{"compound": "(112)[1-10] symmetric tilt grain boundary in C11b MoSi2", "system": "pulled along its normal at 0 K with the lateral lattice held, 42-site bicrystal 4.5 Å across at its narrowest with boundaries 14 Å apart, 450 eV cutoff", "method": "r²SCAN", "mean transverse (lateral) stress at maximum normal stress, positive in tension [GPa]": 7.5, "shear component of the traction on the boundary plane at the maximum normal stress [GPa]": 0.0}